DFT results

crystal, space group, system, method, remark, result
the reaction Ti(C2H5)Cl3* + H* → TiCl3* + C2H6* on Al-terminated Al3Ti(110), -, -, r2SCAN+rVV10//rev-vdW-DF2, this method puts whole depositions too far uphill; may include the slab's own magnetism, ΔE_r (each adsorbed species calculated separately) -0.26 eV
initially clean wurtzite ZnO(101̄0) surface after adsorption of 4.5 HF molecules per nm², -, "removal of one surface atom as H2O(g), 1.34 nm² surface cell", r2SCAN+rVV10, "not checked against measurements; a rebuilt layer, which a real surface needn't reach; an upper bound", "removal energy at the easiest site found, with any ligands taken from the surface 1.67 eV"
"NMe3 adsorbed on hydroxylated monoclinic ZrO2(-111), with 4.5 bridging OH per nm²", -, "coverage 0.75 per nm², intact", r2SCAN+rVV10, -, net Bader charge of the adsorbate 0.04 e; vacuum energy level shift on adsorption -0.30 eV
the reaction Al(CH3CH(CH2)CH3)(CH2CHCH2)* → Al(CH2CHCH2)* + CH3CH(CH2)CH3* on Al/Ir-terminated IrAl(110), -, -, optB88-vdW//rev-vdW-DF2, the same calculation in rev-vdW-DF2 missed its lab check, energy barrier for the surface reaction from the adsorbed initial state 0.93 eV
isolated neutral Be–Co atom pair, -, "spin treatment: unrestricted, state: lowest found", scalar-relativistic r2SCAN, -, net unpaired electron count at an internuclear distance of 0.8 Å 1; net unpaired electron count at an internuclear distance of 0.9 Å 1; net unpaired electron count at an internuclear distance of 1 Å 1; net unpaired electron count at an internuclear distance of 1.1 Å 1; net unpaired electron count at an internuclear distance of 1.2 Å 1; net unpaired electron count at an internuclear distance of 1.3 Å 1
gas-phase dissociation SbMe2(NCO)⁻ → SbMe(NCO) + CH3⁻, -, -, ωB97M-V//ωB97X-D3(BJ), not checked against measurements, fragmentation energy at 0 K 3.01 eV
uncovered (110) face of tungsten, -, "O atom (bonded to C, and to 2 W of the surface) of intact adsorbed acetic acid, 0.88 nm⁻² coverage", RPBE ΔSCF on r2SCAN+rVV10 geometries, "its lab check passed, but had no case like this; at best metastable, as a reacted form is lower", O 1s core-level binding energy relative to E_F (calibrated against one experimental peak) 531.61 eV
HfAl, Cmcm, "interstitial Hf, in an open site, not as a dumbbell, lowest such form found", r2SCAN + dilute-defect thermodynamics with r2SCAN vibrations, not checked against measurements, base-10 logarithm of the equilibrium number of defects per lattice site at 400 °C in the stoichiometric compound -31.3; log₁₀ of the thermal-equilibrium defect concentration per lattice site at 400 °C for an 0.2 at.% Al excess -34.8; log₁₀ of the thermal-equilibrium defect concentration per lattice site at 400 °C for an 0.2 at.% Hf excess -27.9